Computed values

## full-Heusler AlFeCo2, platinum atom occupying a cobalt lattice site, 1/16 substitution
PBEsol results
total magnetic moment per cell: 40.27 Bohr magnetons
maximum atom-resolved spin moment: 2.781 Bohr magnetons

## Ti2N2O in Cmc21, (010) surface, 12.0 Å film
HSE06 results
ionization potential: 5.4 eV